Simulation summary

CH3CHCHC(a) → CH2CHCHC(a) + H(a) on IrAl(110)-Al/Ir by RPBE//rev-vdW-DF2 => activation barrier relative to the adsorbed reactant 0.51 eV